First-principles data

amorphous InGaZnO4 cooled from the melt at 3 K/ps, In atom (bonded to 6 O; 2.65 Å from the defect) at interstitial H (charge -1; as a hydroxyl; nearest metals In at 2.5 Å, In at 2.5 Å, In at 2.7 Å, Zn at 2.8 Å and Zn at 2.8 Å); LAK on r²SCAN geometries (remark: such values missed their lab check, which had only other elements; a learned potential made the glass; it may ionize in a larger cell; metals trap two of the electrons, and in HSE06 such forms are almost never as stable as charge +1; includes a lasting rearrangement of the glass; the sign means little, as η is near 1); ¹¹⁵In quadrupole coupling C_Q (eQV_zz/h): -96 MHz
amorphous In-Zn-O with In:Zn = 5:1, In atom (bonded to 6 O; 3.72 Å from the defect) at interstitial H (charge -1; as H on metal; nearest metals Zn at 1.6 Å, In at 1.9 Å, In at 2.9 Å, Zn at 3.1 Å and In at 3.5 Å); LAK on r²SCAN geometries (remark: such values missed their lab check, which had only other elements; a learned potential made the glass; usually not the lowest form at this charge); ¹¹⁵In quadrupole coupling C_Q (eQV_zz/h): 251 MHz